Computed values

monoclinic C<sub>5</sub>H<sub>5</sub>NO<sub>3</sub>S (P2<sub>1</sub>/c), at 2 GPa by r²SCAN+D3(BJ) (remark: doubtful) -> hole effective mass (harmonic mean over directions) 7.757 m_0
trigonal Sn<sub>2</sub>NiF<sub>6</sub> (P-3), FM state by r²SCAN+rVV10 -> hole effective mass (harmonic mean over directions) 2.972 m_0, largest single-site spin moment (m<sub>max</sub>) 1.748 μB
triclinic HgGa<sub>2</sub>SSe<sub>3</sub> (P1) by mBJ -> hole effective mass (harmonic mean over directions) 0.506 m_0
cubic silicon tetrabromide (I-43m), at 2 GPa by rev-vdW-DF2 -> hole effective mass (harmonic mean over directions) 1.086 m_0
orthorhombic Al<sub>5</sub>GaP<sub>5</sub>As (Pmm2) by r²SCAN -> hole effective mass (harmonic mean over directions) 0.366 m_0
anti-La2O3-type magnesium nitride, (11-20) biaxial strain, ε = +3% by r²SCAN -> hole effective mass (harmonic mean over directions) 0.453 m_0, strain energy 13.11 meV atom⁻¹, direction-averaged in-plane stress σ<sub>ip</sub> (positive for tension) 5.922 GPa
triclinic Se<sub>2</sub>S (P1) by r²SCAN+rVV10 (remark: doubtful) -> hole effective mass (harmonic mean over directions) 1.361 m_0
rhombohedral SnGe<sub>3</sub>Se<sub>2</sub>Te<sub>2</sub> (R3m) by mBJ (remark: doubtful) -> hole effective mass (harmonic mean over directions) 0.129 m_0
rhombohedral KYbO<sub>2</sub> (R-3m) by mBJ (remark: doubtful) -> hole effective mass (harmonic mean over directions) 1.394 m_0
tetragonal CaAg<sub>2</sub>SnSe<sub>4</sub> (I-42m), fixed CaAg<sub>2</sub>SnS<sub>4</sub> cell by EV93 -> hole effective mass (harmonic mean over directions) 0.507 m_0
monoclinic SnPt<sub>2</sub>O<sub>6</sub> (C2/m), sheared by +1.5% between the [001] and [010] axes by r²SCAN+D3(BJ) (remark: doubtful) -> hole effective mass (harmonic mean over directions) 2.307 m_0
1T-PtS2 (P-3m1) by rVV10 (remark: doubtful: the gap is so narrow that the bands may be inverted) -> hole effective mass (harmonic mean over directions) 0.659 m_0
spinel zinc gallate (Fd-3m), (001) biaxial strain, ε = +0.5% by PBEsol (remark: doubtful) -> hole effective mass (harmonic mean over directions) 1.622 m_0
triclinic C<sub>12</sub>H<sub>24</sub>N<sub>2</sub>S<sub>2</sub> (P-1), at 3 GPa by r²SCAN+D3(BJ) (remark: doubtful) -> hole effective mass (harmonic mean over directions) 5.407 m_0
hexagonal RbPbP (P6<sub>3</sub>mc), fixed RbPbAs cell by MVS -> hole effective mass (harmonic mean over directions) 0.627 m_0
monoclinic ordered Si<sub>0.5</sub>Ge<sub>0.3</sub>Sn<sub>0.2</sub> (Cm) by r²SCAN -> hole effective mass (harmonic mean over directions) 0.149 m_0
tetragonal AlB<sub>4</sub>N<sub>5</sub> (I-4m2) by LDA -> hole effective mass (harmonic mean over directions) 0.978 m_0
Rb4MoS4 (P-43m), +2.4% shear strain between [110] and [001] by PBEsol (remark: doubtful: the gap is so narrow that the bands may be inverted) -> hole effective mass (harmonic mean over directions) 1.978 m_0
hexagonal Sr<sub>9</sub>Te<sub>2</sub>SeC<sub>9</sub> (P-62m), fixed Ca<sub>9</sub>Te<sub>2</sub>SeC<sub>9</sub> cell by rSCAN -> hole effective mass (harmonic mean over directions) 0.468 m_0
NiAs-type magnesium telluride (P6<sub>3</sub>/mmc), -1% strain applied along the [1-100] axis by GLLB-SC -> hole effective mass (harmonic mean over directions) 0.452 m_0
orthorhombic ordered Ga<sub>0.125</sub>Al<sub>0.875</sub>As (Pmm2) by SCAN -> hole effective mass (harmonic mean over directions) 0.237 m_0
monoclinic AgAuSnO<sub>2</sub> (C2/c) by LAK (remark: doubtful) -> hole effective mass (harmonic mean over directions) 0.493 m_0
monoclinic barium pyrophosphate (C2/m) by r²SCAN (remark: doubtful) -> hole effective mass (harmonic mean over directions) 2.877 m_0
hexagonal Ge<sub>2</sub>Bi<sub>2</sub>Te<sub>5</sub> (P-3m1), (0001) biaxial strain, ε = -1.6% by PBEsol -> hole effective mass (harmonic mean over directions) 0.150 m_0